Simulation summary

crystal  symmetry  system  theory  remark  enthalpy of formation [eV/atom]
ordered Cd₀.₇₅Hg₀.₂₅S₀.₂₅Te₀.₇₅  Pmm2, #25  -  DFT (PBE)  doubtful: it includes the strain energy of another functional's geometry  -0.39
ordered SnS₀.₂₅Se₀.₃₇₅Te₀.₃₇₅  Pmm2, #25  -  RPBE  doubtful: it includes the strain energy of another functional's geometry  -0.29
Tl₂BiSbS₄  C2/m, #12  -  DFT (PBEsol)  -  -0.38
PbSnAs₂  R3m, #160  -  DFT-LDA  doubtful: it includes the strain energy of another functional's geometry  0.11
AsNbO₄  Cmmm, #65  -  DFT-LDA  doubtful: it includes the strain energy of another functional's geometry  -2.21
ordered MoS₀.₅SeTe₀.₅  P3m1, #156  -  vdW-DF-C09  -  -0.63
ordered NbAs₀.₂₅P₀.₇₅  Cc, #9  Cc site ordering, fraction of unlike pairs = 50%  DFT (PBE)  -  -0.95
LiMn₄O₈  R3̄m, #166  -  DFT (PBEsol)  -  -1.81
ordered Si₀.₅Ge₀.₂₅Sn₀.₂₅  R3m, #160  -  WC  -  0.11
In₆Se₇  P2₁/m, #11  -  PET-OMat-S (machine-learned potential)  -  -0.49
tin monophosphide  P3̄m1, #164  -  PBE+D3(BJ)  -  -0.02
Ta₃V₇Ge₆  P6̄2m, #189  -  SCAN  doubtful: it includes the strain energy of another functional's geometry  -0.45